Simulation summary

Nb₂PdAl [P4/mmm, #123] by r²SCAN => absorption of a small sphere in water (400 to 700 nm) 15 μm²/μm³, absorption of a small sphere in water (700 to 1350 nm) 4.0 μm²/μm³
Cu₆AuAl [P6̄m2, #187] by r²SCAN => mean Bader basin volume (Cu) 12.4 Å³, mean Bader basin volume (Au) 17.8 Å³, mean Bader basin volume (Al) 8.7 Å³
Mg₁₂InSn₃ [P4/mmm, #123] by r²SCAN => absorption of a small sphere in water (400 to 700 nm) 7.8 μm²/μm³, absorption of a small sphere in water (700 to 1350 nm) 3.8 μm²/μm³
H₅IO₆ [P2₁/c, #14] by r2SCAN+rVV10 shifted to the HSE06 gap => onset of direct absorption at 1 per μm 5.19 eV, calculated onset above band gap 0.51 eV, onset of direct absorption at 10 per μm 5.65 eV, direct absorption at 589 nm 0.00 per μm, efficiency of an ideal solar cell 0.5 μm thick by direct absorption 0.0 %